Computed values

1. Si3C2 (R3m): rev-vdW-DF2 lattice constant a 3.128 Å, lattice constant c 42.28 Å, density 3.011 g/cm³, mean distance to the nearest neighbour 1.926 Å, shortest distance from C to its first shell of neighbours 1.624 Å, longest distance from C to its first shell of neighbours 1.909 Å
2. InGaScAlO6 (Cm): PBE lattice constant a 12.84 Å, lattice constant b 3.213 Å, lattice constant c 6.064 Å, density 4.833 g/cm³, mean distance to the nearest neighbour 1.922 Å, β of the conventional cell 104.5 °